## Ge(111), with one H on each top Ge atom, etch step (*Ge)GeHCl2 + H2O(g) → *GeH + GeHCl2(OH)(g) (H2O breaking the last Ge-Ge back bond), 1.25 nm² cell
transition-state theory on r2SCAN+rVV10 results
remark: this method missed its lab check on barriers
log10(r/s⁻¹) for barrier crossing per vacant site from the gas at 1 Torr and 25 °C: -24.8
log10(r/s⁻¹) for barrier crossing per vacant site from the gas at 1 Torr and 250 °C: -13.3
log10(r/s⁻¹) for barrier crossing per vacant site from the gas at 1 Torr and 600 °C: -7.1
log base 10 of the per-second reaction rate constant of the adsorbed species at 25 °C: -20.0
log base 10 of the per-second reaction rate constant of the adsorbed species at 250 °C: -7.0
log base 10 of the per-second reaction rate constant of the adsorbed species at 600 °C: -0.2